Relaxed structures from a DFT study of C2H6 adsorbed on bare Ta(110)

They can include metastable forms and reference structures, such as a clean host or a free molecule. Learned potentials proposed many of the starting structures, and made any amorphous part.

A slab (C2H6Ta64), relaxed in r2SCAN+rVV10 with the first 32 atoms held:
72
Lattice="11.4097 0 0 -3.8032 10.7572 0 0 0 28" pbc="T T F"
Ta 0.951 1.345 5
Ta 3.803 1.345 5
Ta 6.656 1.345 5
Ta 9.508 1.345 5
Ta 0 4.034 5
Ta 2.852 4.034 5
Ta 5.705 4.034 5
Ta 8.557 4.034 5
Ta -0.951 6.723 5
Ta 1.902 6.723 5
Ta 4.754 6.723 5
Ta 7.606 6.723 5
Ta -1.902 9.412 5
Ta 0.951 9.412 5
Ta 3.803 9.412 5
Ta 6.656 9.412 5
Ta 0 0 7.329
Ta 2.852 0 7.329
Ta 5.705 0 7.329
Ta 8.557 0 7.329
Ta -0.951 2.689 7.329
Ta 1.902 2.689 7.329
Ta 4.754 2.689 7.329
Ta 7.606 2.689 7.329
Ta -1.902 5.379 7.329
Ta 0.951 5.379 7.329
Ta 3.803 5.379 7.329
Ta 6.656 5.379 7.329
Ta -2.852 8.068 7.329
Ta 0 8.068 7.329
Ta 2.852 8.068 7.329
Ta 5.705 8.068 7.329
Ta 3.803 1.343 9.646
Ta 0 4.036 9.646
Ta -0.951 6.724 9.641
Ta 1.901 6.724 9.648
Ta 7.608 6.725 9.646
Ta -1.902 9.412 9.648
Ta 0.95 9.413 9.641
Ta 3.801 9.412 9.646
Ta 0.946 1.347 9.651
Ta 9.505 1.347 9.653
Ta 6.662 1.354 9.667
Ta 2.857 4.032 9.651
Ta 5.707 4.032 9.653
Ta 8.55 4.024 9.667
Ta 4.757 6.72 9.651
Ta 6.652 9.417 9.651
Ta 5.708 0.004 11.865
Ta -0.936 2.687 11.871
Ta 1.902 2.69 11.889
Ta 4.737 2.692 11.872
Ta 0.951 5.382 11.889
Ta 3.787 5.39 11.89
Ta 6.647 5.395 11.87
Ta 9.504 5.374 11.864
Ta -2.85 8.069 11.89
Ta -0.001 8.068 11.877
Ta 2.849 8.067 11.889
Ta 5.704 8.069 11.889
Ta -3.787 10.747 11.89
Ta 4.761 10.744 11.874
Ta -0.951 10.754 11.889
Ta 7.607 2.689 12.035
H 8.345 2.184 14.222
H 6.836 3.222 14.189
C 7.593 2.726 14.838
H 8.801 4.496 15.134
H 7.05 1.956 15.387
C 8.273 3.749 15.729
H 8.999 3.267 16.387
H 7.542 4.267 16.351

A slab (C2H6Ta64), relaxed in r2SCAN+rVV10 with the first 32 atoms held:
72
Lattice="11.4097 0 0 -3.8032 10.7572 0 0 0 28" pbc="T T F"
Ta 0.951 1.345 5
Ta 3.803 1.345 5
Ta 6.656 1.345 5
Ta 9.508 1.345 5
Ta 0 4.034 5
Ta 2.852 4.034 5
Ta 5.705 4.034 5
Ta 8.557 4.034 5
Ta -0.951 6.723 5
Ta 1.902 6.723 5
Ta 4.754 6.723 5
Ta 7.606 6.723 5
Ta -1.902 9.412 5
Ta 0.951 9.412 5
Ta 3.803 9.412 5
Ta 6.656 9.412 5
Ta 0 0 7.329
Ta 2.852 0 7.329
Ta 5.705 0 7.329
Ta 8.557 0 7.329
Ta -0.951 2.689 7.329
Ta 1.902 2.689 7.329
Ta 4.754 2.689 7.329
Ta 7.606 2.689 7.329
Ta -1.902 5.379 7.329
Ta 0.951 5.379 7.329
Ta 3.803 5.379 7.329
Ta 6.656 5.379 7.329
Ta -2.852 8.068 7.329
Ta 0 8.068 7.329
Ta 2.852 8.068 7.329
Ta 5.705 8.068 7.329
Ta 0.95 1.344 9.647
Ta 3.802 1.343 9.647
Ta 6.654 1.345 9.65
Ta 9.508 1.345 9.649
Ta -0.001 4.033 9.649
Ta -0.95 6.724 9.649
Ta -1.902 9.413 9.648
Ta 0.951 9.412 9.649
Ta 3.804 9.412 9.649
Ta 6.656 9.414 9.647
Ta 2.852 4.036 9.652
Ta 5.706 4.035 9.655
Ta 8.556 4.035 9.652
Ta 1.902 6.723 9.652
Ta 4.752 6.721 9.655
Ta 7.607 6.722 9.652
Ta 0.001 0.002 11.885
Ta 8.558 0.001 11.888
Ta -0.951 2.686 11.887
Ta 1.899 2.689 11.882
Ta 4.757 2.68 11.875
Ta 7.61 2.683 11.886
Ta -1.899 5.379 11.886
Ta 0.945 5.378 11.885
Ta 3.79 5.378 11.9
Ta 6.669 5.378 11.894
Ta -2.851 8.068 11.883
Ta -0.001 8.071 11.888
Ta 2.848 8.075 11.885
Ta 5.703 8.076 11.874
Ta -0.952 10.755 11.885
Ta 1.901 10.756 11.888
H 3.984 4.925 14.56
H 6.383 5.809 14.667
C 4.385 5.448 15.443
H 4.069 6.491 15.378
H 6.211 4.271 15.52
C 5.894 5.316 15.521
H 3.893 4.997 16.307
H 6.294 5.791 16.419

A slab (C2H6Ta64), relaxed in r2SCAN+rVV10 with the first 32 atoms held:
72
Lattice="11.4097 0 0 -3.8032 10.7572 0 0 0 28" pbc="T T F"
Ta 0.951 1.345 5
Ta 3.803 1.345 5
Ta 6.656 1.345 5
Ta 9.508 1.345 5
Ta 0 4.034 5
Ta 2.852 4.034 5
Ta 5.705 4.034 5
Ta 8.557 4.034 5
Ta -0.951 6.723 5
Ta 1.902 6.723 5
Ta 4.754 6.723 5
Ta 7.606 6.723 5
Ta -1.902 9.412 5
Ta 0.951 9.412 5
Ta 3.803 9.412 5
Ta 6.656 9.412 5
Ta 0 0 7.329
Ta 2.852 0 7.329
Ta 5.705 0 7.329
Ta 8.557 0 7.329
Ta -0.951 2.689 7.329
Ta 1.902 2.689 7.329
Ta 4.754 2.689 7.329
Ta 7.606 2.689 7.329
Ta -1.902 5.379 7.329
Ta 0.951 5.379 7.329
Ta 3.803 5.379 7.329
Ta 6.656 5.379 7.329
Ta -2.852 8.068 7.329
Ta 0 8.068 7.329
Ta 2.852 8.068 7.329
Ta 5.705 8.068 7.329
Ta 0.95 1.344 9.648
Ta 3.802 1.346 9.65
Ta 6.655 1.346 9.649
Ta 9.507 1.345 9.648
Ta 8.556 4.034 9.649
Ta 7.607 6.724 9.649
Ta -1.902 9.412 9.649
Ta 0.951 9.413 9.649
Ta 3.804 9.415 9.647
Ta 6.656 9.413 9.648
Ta -0.001 4.036 9.652
Ta 2.853 4.035 9.655
Ta 5.704 4.035 9.652
Ta -0.951 6.723 9.652
Ta 1.899 6.722 9.655
Ta 4.754 6.723 9.651
Ta 2.851 0 11.888
Ta 5.706 0.002 11.888
Ta 8.557 0.002 11.885
Ta 11.408 -0.001 11.886
Ta 1.905 2.681 11.877
Ta 4.756 2.686 11.887
Ta 7.606 2.687 11.887
Ta 10.456 2.689 11.881
Ta 0.938 5.382 11.9
Ta 3.816 5.376 11.891
Ta 6.658 5.38 11.887
Ta 9.502 5.379 11.885
Ta -0.005 8.075 11.885
Ta 2.849 8.077 11.874
Ta 5.707 8.069 11.883
Ta 8.554 8.071 11.888
H 1.008 5.743 14.545
H 3.511 5.24 14.719
H 1.314 4.231 15.413
C 1.466 5.312 15.45
C 2.935 5.678 15.547
H 3.087 6.759 15.515
H 0.892 5.707 16.29
H 3.382 5.301 16.469

A slab (C2H6Ta64), relaxed in r2SCAN+rVV10 with the first 32 atoms held:
72
Lattice="11.4097 0 0 -3.8032 10.7572 0 0 0 28" pbc="T T F"
Ta 0.951 1.345 5
Ta 3.803 1.345 5
Ta 6.656 1.345 5
Ta 9.508 1.345 5
Ta 0 4.034 5
Ta 2.852 4.034 5
Ta 5.705 4.034 5
Ta 8.557 4.034 5
Ta -0.951 6.723 5
Ta 1.902 6.723 5
Ta 4.754 6.723 5
Ta 7.606 6.723 5
Ta -1.902 9.412 5
Ta 0.951 9.412 5
Ta 3.803 9.412 5
Ta 6.656 9.412 5
Ta 0 0 7.329
Ta 2.852 0 7.329
Ta 5.705 0 7.329
Ta 8.557 0 7.329
Ta -0.951 2.689 7.329
Ta 1.902 2.689 7.329
Ta 4.754 2.689 7.329
Ta 7.606 2.689 7.329
Ta -1.902 5.379 7.329
Ta 0.951 5.379 7.329
Ta 3.803 5.379 7.329
Ta 6.656 5.379 7.329
Ta -2.852 8.068 7.329
Ta 0 8.068 7.329
Ta 2.852 8.068 7.329
Ta 5.705 8.068 7.329
Ta 0.95 1.344 9.648
Ta 9.507 1.345 9.649
Ta 0.001 4.033 9.65
Ta 8.557 4.035 9.649
Ta -0.95 6.723 9.649
Ta 7.608 6.724 9.648
Ta -1.902 9.412 9.648
Ta 0.951 9.412 9.649
Ta 3.803 9.414 9.649
Ta 6.656 9.413 9.648
Ta 3.805 1.345 9.652
Ta 6.655 1.345 9.652
Ta 2.853 4.035 9.653
Ta 5.704 4.032 9.654
Ta 1.902 6.723 9.651
Ta 4.753 6.724 9.651
Ta 8.56 -0.001 11.887
Ta -0.951 2.688 11.887
Ta 1.893 2.69 11.876
Ta 4.76 2.681 11.895
Ta 7.612 2.688 11.885
Ta -1.901 5.38 11.887
Ta 0.945 5.38 11.886
Ta 3.799 5.388 11.89
Ta 6.663 5.378 11.878
Ta -2.851 8.069 11.885
Ta -0.002 8.068 11.887
Ta 2.852 8.071 11.886
Ta 5.705 8.07 11.883
Ta -0.95 10.754 11.881
Ta 1.903 10.753 11.886
Ta 7.606 10.756 11.886
H 4.946 2.924 14.676
H 3.748 5.172 14.713
H 3.297 2.755 15.295
C 4.269 3.212 15.495
C 4.169 4.721 15.623
H 5.147 5.178 15.787
H 4.674 2.754 16.4
H 3.514 5.01 16.446

A slab (C2H6Ta64), relaxed in rev-vdW-DF2 with the first 32 atoms held:
72
Lattice="11.4314 0 0 -3.8105 10.7776 0 0 0 28.0532" pbc="T T F"
Ta 0.953 1.348 5.01
Ta 3.81 1.348 5.01
Ta 6.669 1.348 5.01
Ta 9.526 1.348 5.01
Ta 0 4.042 5.01
Ta 2.857 4.042 5.01
Ta 5.716 4.042 5.01
Ta 8.573 4.042 5.01
Ta -0.953 6.736 5.01
Ta 1.906 6.736 5.01
Ta 4.763 6.736 5.01
Ta 7.621 6.736 5.01
Ta -1.906 9.43 5.01
Ta 0.953 9.43 5.01
Ta 3.81 9.43 5.01
Ta 6.669 9.43 5.01
Ta 0 0 7.343
Ta 2.857 0 7.343
Ta 5.716 0 7.343
Ta 8.573 0 7.343
Ta -0.953 2.694 7.343
Ta 1.906 2.694 7.343
Ta 4.763 2.694 7.343
Ta 7.621 2.694 7.343
Ta -1.906 5.389 7.343
Ta 0.953 5.389 7.343
Ta 3.81 5.389 7.343
Ta 6.669 5.389 7.343
Ta -2.857 8.083 7.343
Ta 0 8.083 7.343
Ta 2.857 8.083 7.343
Ta 5.716 8.083 7.343
Ta 0.952 1.348 9.668
Ta 3.81 1.347 9.668
Ta 6.668 1.347 9.667
Ta 9.526 1.348 9.668
Ta 0 4.042 9.669
Ta 2.857 4.042 9.668
Ta 5.715 4.042 9.668
Ta 8.574 4.042 9.67
Ta -0.952 6.735 9.669
Ta 1.906 6.736 9.668
Ta 4.763 6.736 9.669
Ta 7.62 6.736 9.67
Ta -1.905 9.432 9.667
Ta 0.953 9.431 9.667
Ta 3.811 9.43 9.668
Ta 6.669 9.431 9.668
Ta 0 0.001 11.904
Ta 2.858 0.001 11.903
Ta 5.716 0 11.902
Ta 8.573 0 11.904
Ta -0.952 2.692 11.904
Ta 1.905 2.693 11.904
Ta 4.762 2.695 11.902
Ta 7.623 2.691 11.899
Ta -1.898 5.387 11.906
Ta 0.955 5.389 11.904
Ta 3.808 5.389 11.903
Ta 6.661 5.391 11.904
Ta -2.86 8.089 11.896
Ta 0.002 8.084 11.9
Ta 2.858 8.085 11.904
Ta 5.714 8.086 11.903
H 9.327 5.183 14.841
H 6.825 5.688 14.811
H 9.004 6.818 15.462
C 7.353 5.413 15.744
C 8.837 5.747 15.657
H 7.186 4.339 15.909
H 9.368 5.488 16.585
H 6.861 5.964 16.56

A slab (C2H6Ta64), relaxed in vdW-DF2 with the first 32 atoms held:
72
Lattice="11.7143 0 0 -3.9048 11.0444 0 0 0 28.7476" pbc="T T F"
Ta 0.976 1.381 5.134
Ta 3.905 1.381 5.134
Ta 6.834 1.381 5.134
Ta 9.762 1.381 5.134
Ta 0 4.142 5.134
Ta 2.928 4.142 5.134
Ta 5.857 4.142 5.134
Ta 8.786 4.142 5.134
Ta -0.976 6.902 5.134
Ta 1.953 6.902 5.134
Ta 4.881 6.902 5.134
Ta 7.809 6.902 5.134
Ta -1.953 9.663 5.134
Ta 0.976 9.663 5.134
Ta 3.905 9.663 5.134
Ta 6.834 9.663 5.134
Ta 0 0 7.525
Ta 2.928 0 7.525
Ta 5.857 0 7.525
Ta 8.786 0 7.525
Ta -0.976 2.761 7.525
Ta 1.953 2.761 7.525
Ta 4.881 2.761 7.525
Ta 7.809 2.761 7.525
Ta -1.953 5.523 7.525
Ta 0.976 5.523 7.525
Ta 3.905 5.523 7.525
Ta 6.834 5.523 7.525
Ta -2.928 8.283 7.525
Ta 0 8.283 7.525
Ta 2.928 8.283 7.525
Ta 5.857 8.283 7.525
Ta 0.976 1.38 9.907
Ta 3.904 1.381 9.906
Ta 6.832 1.38 9.906
Ta 9.762 1.38 9.906
Ta 0 4.141 9.907
Ta 2.929 4.142 9.906
Ta 5.857 4.142 9.906
Ta 8.785 4.142 9.907
Ta -0.977 6.903 9.907
Ta 1.953 6.903 9.906
Ta 4.881 6.903 9.906
Ta 7.809 6.903 9.907
Ta -1.952 9.664 9.907
Ta 0.976 9.664 9.906
Ta 3.905 9.664 9.906
Ta 6.833 9.664 9.906
Ta 2.929 0 12.193
Ta 5.857 0 12.193
Ta 8.786 -0.001 12.191
Ta -0.974 2.758 12.19
Ta 1.953 2.761 12.193
Ta 4.88 2.761 12.193
Ta 7.806 2.761 12.189
Ta 0.978 5.522 12.19
Ta 3.905 5.523 12.193
Ta 6.832 5.522 12.192
Ta 9.759 5.526 12.19
Ta -2.929 8.285 12.193
Ta 0 8.284 12.192
Ta 2.929 8.283 12.192
Ta 5.856 8.283 12.193
Ta -3.905 11.043 12.193
H -0.96 3.007 15.479
H 9.508 5.233 15.497
H 9.214 2.853 16.326
C 10.191 3.341 16.357
C -1.661 4.874 16.377
H -0.683 5.361 16.38
H -0.994 2.979 17.241
H 9.506 5.211 17.26

A slab (C2H6Ta64), relaxed in RPBE with the first 32 atoms held:
72
Lattice="11.5683 0 0 -3.8561 10.9067 0 0 0 28.3892" pbc="T T F"
Ta 0.964 1.364 5.069
Ta 3.856 1.364 5.069
Ta 6.748 1.364 5.069
Ta 9.64 1.364 5.069
Ta 0 4.09 5.069
Ta 2.892 4.09 5.069
Ta 5.784 4.09 5.069
Ta 8.676 4.09 5.069
Ta -0.964 6.816 5.069
Ta 1.928 6.816 5.069
Ta 4.82 6.816 5.069
Ta 7.712 6.816 5.069
Ta -1.928 9.543 5.069
Ta 0.964 9.543 5.069
Ta 3.856 9.543 5.069
Ta 6.748 9.543 5.069
Ta 0 0 7.431
Ta 2.892 0 7.431
Ta 5.784 0 7.431
Ta 8.676 0 7.431
Ta -0.964 2.726 7.431
Ta 1.928 2.726 7.431
Ta 4.82 2.726 7.431
Ta 7.712 2.726 7.431
Ta -1.928 5.454 7.431
Ta 0.964 5.454 7.431
Ta 3.856 5.454 7.431
Ta 6.748 5.454 7.431
Ta -2.892 8.18 7.431
Ta 0 8.18 7.431
Ta 2.892 8.18 7.431
Ta 5.784 8.18 7.431
Ta 0.964 1.363 9.784
Ta 3.856 1.363 9.784
Ta 6.748 1.363 9.784
Ta 9.64 1.363 9.784
Ta 0 4.09 9.784
Ta 2.892 4.09 9.784
Ta 5.784 4.09 9.784
Ta 8.676 4.09 9.784
Ta -0.964 6.817 9.784
Ta 1.928 6.817 9.784
Ta 4.82 6.817 9.784
Ta 7.712 6.817 9.784
Ta -1.928 9.543 9.784
Ta 0.964 9.543 9.784
Ta 3.856 9.543 9.784
Ta 6.748 9.543 9.784
Ta 0 0 12.038
Ta 2.892 0 12.038
Ta 5.784 0 12.038
Ta 8.676 0 12.038
Ta -0.964 2.727 12.038
Ta 1.928 2.727 12.038
Ta 4.82 2.727 12.038
Ta 7.712 2.727 12.038
Ta -1.928 5.454 12.038
Ta 0.964 5.453 12.038
Ta 3.856 5.453 12.038
Ta 6.748 5.453 12.038
Ta -2.892 8.18 12.038
Ta 0 8.18 12.038
Ta 2.892 8.18 12.038
Ta 5.784 8.18 12.038
H -1.101 3.752 16.916
H 8.894 2.941 17.032
H 8.981 4.713 17.044
C 9.479 3.798 17.398
C 9.601 3.782 18.93
H 10.099 2.867 19.283
H -1.382 4.638 19.295
H 8.613 3.827 19.412
